* cubic CaF2 (110)/rhombohedral CaCN2 (01-12): r²SCAN+rVV10 with HSE06 band edges valence-band edge of CaF2 above that of CaCN2 -4.78 eV, conduction-band edge of CaF2 above that of CaCN2 -0.14 eV
* I-42d AgAlS2(101) on I-42d CuAlSe2(101): r²SCAN+rVV10 with HSE06 band edges (remark: not checked against measurements) valence-band edge of AgAlS2 above that of CuAlSe2 -1.01 eV, conduction-band edge of AgAlS2 above that of CuAlSe2 -0.13 eV